strontium- and germanium-codoped wurtzite GaN, with 16.7% and 16.7% of cation sites occupied, respectively, fully relaxed, single Ga₃₂Sr₈Ge₈N₄₈ SQS; PBEsol (remark: not checked against measurements); unit-cell dimension a 3.301 Å; c-axis lattice parameter 5.341 Å